First-principles data

the CaGeO3 (11-20) surface [R-3] (5.2 Å thick) was studied in SevenNet-l3i5+D3(BJ) (machine-learned potential), where its specific surface energy equals 0.99 J/m^2.
Within PET-OMAD-S (machine-learned potential), the (101) surface of Ag3Cu7 [P4/mmm] (11.2 Å film) is found to have a specific surface energy of 1.60 J/m^2.
the AgLuCs2F6 (1 1 0) surface [Fm-3m] (12.9 Å thick) was studied in PBEsol, where its specific surface energy equals 0.28 J/m^2.
the BiTi2 (1 0 0) surface [I4/mmm] (4.1 Å thick) was studied in r²SCAN+SOC (remark: doubtful: the cells may differ in a second way, such as a distortion that only some of them made, so their differences needn't come from the stated change), where its specific surface energy equals 1.30 J/m^2.
the CaRbCl3 (11-20) surface [R3c] (11.3 Å thick) was studied in PET-OMat-S+D3(BJ) (machine-learned potential), where its specific surface energy equals 0.36 J/m^2.
Within PBEsol, the Sn2Ge3C (1 0 0) surface [Imm2] (3.9 Å thick) is found to have a specific surface energy of 0.57 J/m^2.
The (110) surface of HgSb2 [I41/amd] (4.1 Å film) was studied in PET-OMat-S (machine-learned potential), where its specific surface energy equals 0.04 J/m^2.
Within PBEsol, the CoLiNa2H6 (1 1 0) surface [Fm-3m] (7.4 Å thick) is found to have a specific surface energy of 0.65 J/m^2.
Within EAM (force field), the (110) surface of ZrTiFe2 [P4/mmm] (6.4 Å film) is found to have a specific surface energy of 2.13 J/m^2.
Within PBEsol, the half-Heusler RuZrSb (1 1 0) surface (15.5 Å thick) is found to have a specific surface energy of 1.55 J/m^2.
the RhCrHf2 (1 1 0) surface [P4/mmm] (4.5 Å thick) was studied in PBEsol, where its specific surface energy equals 2.11 J/m^2.
the L12 SnPt3 (3 1 1) surface [Pm-3m] (3.6 Å thick) was studied in r²SCAN, where its specific surface energy equals 1.54 J/m^2.
the orthorhombic CoSe2 (0 1 0) surface (14.3 Å thick) was studied in BEEF-vdW, where its specific surface energy equals 0.41 J/m^2.
the MoW2Ta (1 1 0) surface [Fm-3m] (6.7 Å thick) was studied in HSE03+SOC (remark: doubtful: it includes the strain energy of another functional's geometry), where its specific surface energy equals 3.49 J/m^2.
the CuPdHf4 (1 1 0) surface [P4/mmm] (11.2 Å thick) was studied in HSEsol (remark: doubtful: it includes the strain energy of another functional's geometry), where its specific surface energy equals 2.06 J/m^2.
Within AM05, the (10-11) surface of α-quartz GeO2 [P3121] (10.3 Å film) (remark: doubtful: it includes the strain energy of another functional's geometry) is found to have a specific surface energy of 1.19 J/m^2.
the AlInO3 (11-20) surface [R3c] (10.3 Å thick) was studied in r²SCAN+D3(BJ)-ATM (remark: doubtful: it includes the strain energy of another functional's geometry), where its specific surface energy equals 1.70 J/m^2.
the GaY3Si3 (0 1 0) surface [Imm2] (10.4 Å thick) was studied in HISS (remark: doubtful: it includes the strain energy of another functional's geometry), where its specific surface energy equals 1.63 J/m^2.
the wurtzite MgS (11-20) surface [P63mc] (10.1 Å thick) was studied in PET-OMAD-S (machine-learned potential), where its specific surface energy equals 0.58 J/m^2.
Within SevenNet-l3i5 (machine-learned potential), the Zr3Y (10-10) surface [P63/mmc] (11.4 Å thick) is found to have a specific surface energy of 0.73 J/m^2.
Within vdW-DF-cx, the NbTi3 (0 1 0) surface [Amm2] (6.3 Å thick) (remark: doubtful: it includes the strain energy of another functional's geometry) is found to have a specific surface energy of 2.32 J/m^2.
Within HSE06, the MoO2 (1 1 1) surface [Fm-3m] (8.5 Å thick) (remark: doubtful: two programs disagree under PBEsol) is found to have a specific surface energy of 1.17 J/m^2.
the AlB2P2As (1 0 0) surface [I-4m2] (3.4 Å thick) was studied in SCAN (remark: doubtful: it includes the strain energy of another functional's geometry), where its specific surface energy equals 0.81 J/m^2.
Within SCAN+rVV10, the ReTl2Cl2Br4 (0 0 1) surface [C2/m] (11.8 Å thick) (remark: not the ground state; doubtful: it includes the strain energy of another functional's geometry) is found to have a specific surface energy of 0.13 J/m^2.
Within LDA, the PdMg2 (1 0 0) surface [I4/mcm] (12.6 Å thick) (remark: doubtful: it includes the strain energy of another functional's geometry) is found to have a specific surface energy of 1.38 J/m^2.
the YF3 (0001) surface [P-3c1] (3.5 Å thick) was studied in HISS+SOC (remark: doubtful: it includes the strain energy of another functional's geometry), where its specific surface energy equals 0.52 J/m^2.
Within HISS, the Zn4Ag3Rh (1 1 0) surface [P4/mmm] (10.8 Å thick) (remark: doubtful: it includes the strain energy of another functional's geometry) is found to have a specific surface energy of 1.22 J/m^2.
Within PET-MAD-S 1.6 (machine-learned potential), the AlWO4 (0 1 0) surface [P21/c] (6.8 Å thick) is found to have a specific surface energy of 1.23 J/m^2.
the D019 SnNi3 (10-10) surface (13.6 Å thick) was studied in r²SCAN, where its specific surface energy equals 1.46 J/m^2.
Within BEEF-vdW, the Fe2MnF8 (1 1 0) surface [I-42m] (10.0 Å thick) (remark: not the ground state; doubtful: it includes the strain energy of another functional's geometry) is found to have a specific surface energy of 0.41 J/m^2.
In the lab, W (Im-3m) shows a mean surface energy of 2.765 J/m². Within HSE06, the (311) surface of W [Pm-3n] (5.1 Å film) (remark: doubtful: it includes the strain energy of another functional's geometry) is found to have a specific surface energy of 3.97 J/m^2.
the Sn2NiBa (11-20) surface [R-3m] (8.7 Å thick) was studied in HSE06 (remark: doubtful: it includes the strain energy of another functional's geometry), where its specific surface energy equals 0.69 J/m^2.